r2SCAN meta-GGA gives TaTiGe$_2$Si$_2$ (C2) a mean atomic volume of 15 Å^3/atom.
PET-OMAD-S (machine-learned potential) predicts that an As dopant on a C site ($\mathrm{As_{C}}$) (next to 3 Nb and 1 Si) in NbSiC$_2$ (P6$_3$mc) (sublattice concentration 1/16) has a substitution energy of 1.0 eV.
r2SCAN meta-GGA gives a (100)-oriented B27 TiSi surface (d$_{slab}$ = 6.5 Å) (remark: doubtful: the gap is so narrow that the bands may be crossed or inverted) a computed direct band gap of 0.142 eV.
WC predicts that Zn$_6$Se$_2$STe$_3$ (P31m) has an electron effective mass m* of 0.12 m_e.